Calculated properties

Si on Al's site in NiAl (Pm-3m) was studied in r2SCAN, where its Bader charge on Si equals 0.16 e, its Si magnetic moment equals 0.0 μ_B, its relaxation volume ΔV_rel equals -2.1 Å^3, its nearest Si–Ni separation equals 2.40 Å and its nearest Si–Al separation equals 2.89 Å.
Within HSE06 on r2SCAN geometries, an O atom (bonded to 2 In, 1 Ga and 1 Zn at 1.88 to 2.26 Å) in amorphous InGaZnO4 (cooled at 3 K/ps) (defect-free, quenched sample 7) (remark: such values missed their lab check; a learned potential made the glass) is found to have a NQCC C_Q for ¹⁷O of -2.51 MHz.
Within r2SCAN-D4//ωB97X-D3(BJ), the gas-phase dissociative ionization e⁻ + InMe2(O2CH) → InMe2⁺ + O2CH + 2 e⁻ (remark: not checked against measurements) is found to have a minimum energy thermochemically required for the reaction at 0 K of 10.27 eV.
The zinc self-interstitial (Zn_i) in B4 zinc oxide (charge +2, atom: Zn with 6 O at 2.03 to 2.33 Å and 6 Zn at 2.42 to 2.68 Å, part of the defect) was studied in r2SCAN, where its ground-state partial charge on zinc from Bader analysis equals 1.23 e and its shift in the QTAIM atomic charge of Zn from its value in the defect-free crystal equals -0.04 e.